Calculated properties

Q: What does LDA give for a 2D sheet of monoclinic HfSnS2Se2 in P2/m (2-layer stack) (remark: doubtful)?
A: The near-Fermi-level density of states (DOS, window half-width ≈ 0.2 eV) is 0.182 states/eV per atom.